DFT results

[DD-RSH-CAM] 2H-tungsten disulphide, palladium substitutional on tungsten (Pd_W) (remark: unreliable, as a larger cell changes the relaxation energy greatly): mean phonon energy (electron capture at charge 0) = 22 meV
[DD-RSH-CAM] zinc-blende Ge0.5Si0.5 (space group #216), oxygen substitutional on germanium (O_Ge) (remark: a less sure level; unreliable, as a larger cell changes the relaxation energy greatly): mean phonon energy (electron capture at charge 0) = 38 meV
[DD-RSH-CAM] zinc-blende indium(III) phosphide, nickel in an interstitial position (Ni_i) (remark: a lower state may be missing; unreliable, as a larger cell changes the relaxation energy greatly; this method missed its lab check on levels): mean phonon energy (electron capture at charge +2) = 26 meV
[r²SCAN with HSE06 band edges] diamond-cubic germanium (space group #227), substitutional chromium impurity (Cr_Ge) (remark: an unsure finite-size correction; unreliable, as a larger cell changes the relaxation energy greatly; this method missed its lab check on levels): mean phonon energy (electron capture at charge 0) = 21 meV
[DD-RSH-CAM] zinc-blende gallium(III) arsenide (space group #216), phosphorus substitutional on gallium (P_Ga) (remark: unreliable, as a larger cell changes the relaxation energy greatly): mean phonon energy (electron capture at charge +2) = 24 meV
[DD-RSH-CAM] diamond cubic Si (space group Fd-3m), Ce on Si's site (remark: not converged with the cell's size; a charge may not be stable; unreliable, as a larger cell changes the relaxation energy greatly; not checked against measurements): mean phonon energy (hole capture at charge 0) = 29 meV
[r²SCAN with HSE06 band edges] GeSi3 (space group P-4m2), F on Ge's site, an ordered alloy (remark: unreliable, as a larger cell changes the relaxation energy greatly; this method missed its lab check on levels): mean phonon energy (electron capture at charge +1) = 36 meV